First-principles data

crystal, space group, system, functional, average volume per atom [A^3/atom]
SrOs4Sb12, Im-3, -, GGA-PBE, 24.8
Al2Ga3As4Sb, R3m, -, SevenNet-l3i5 (machine-learned potential), 24.8
Hg6CdCaS8, P-42m, at 8 GPa, GGA-PBE, 24.2
TiCo, Pm-3m, -, GGA-PBE, 13.1